Q: What does r2SCAN+rVV10 give for TiTe2 (R-3m)?
A: The states at Fermi level with spin-orbit coupling is 0.43 per eV per atom.